{"formula": "CaCu₁₁Si", "sg": "P1̄", "case": "neutral silicon antisite on the copper site (Si_Cu) (next to 8 Cu and 2 Si), 26-atom supercell", "xc": "DFT (LDA)", "D(E) averaged from about 0.4 eV below to about 0.4 eV above EF [states/eV per atom]": 0.324}
{"formula": "In3Au2Sb3P2", "sg": "C2/m", "xc": "PBEsol+D3(BJ)", "D(E) averaged from about 0.4 eV below to about 0.4 eV above EF [states/eV per atom]": 0.479}
{"formula": "Sc₄InS₂", "sg": "P2₁/m", "case": "iodine substituting for sulfur (I_S), site fraction 1/8", "xc": "r²SCAN+SOC", "D(E) averaged from about 0.4 eV below to about 0.4 eV above EF [states/eV per atom]": 0.631}
{"formula": "TaNiTe₂", "sg": "Pmna", "case": "neutral native nickel interstitial (Niᵢ), 32-atom supercell", "xc": "r²SCAN+rVV10", "D(E) averaged from about 0.4 eV below to about 0.4 eV above EF [states/eV per atom]": 0.445}
{"formula": "1T-TiSe₂", "sg": "P3̄m1", "case": "silicon substituting for titanium (Si_Ti), site fraction 1/9", "xc": "rVV10", "D(E) averaged from about 0.4 eV below to about 0.4 eV above EF [states/eV per atom]": 0.371}
{"formula": "Ti₃NbIr₄Co₄", "sg": "Imm2", "xc": "DFT-HSE06", "D(E) averaged from about 0.4 eV below to about 0.4 eV above EF [states/eV per atom]": 0.417}
{"formula": "Co₈Ge", "sg": "I4/mmm", "case": "neutral interstitial hydrogen atom (Hᵢ), 27-atom supercell", "xc": "DFT-PBEsol", "D(E) averaged from about 0.4 eV below to about 0.4 eV above EF [states/eV per atom]": 1.056, "spin polarization around the Fermi energy [%]": -47.44, "total magnetization of the cell [Bohr magnetons]": 33.35, "maximum site-projected spin moment [Bohr magnetons]": 1.500}
{"formula": "tetragonal VIr", "case": "lithium substituting for vanadium (Li_V), site fraction 1/16", "xc": "DFT-PBEsol", "remark": "doubtful: the average over energy may be far from the value at the Fermi level itself, and can even change the other way", "D(E) averaged from about 0.4 eV below to about 0.4 eV above EF [states/eV per atom]": 1.048}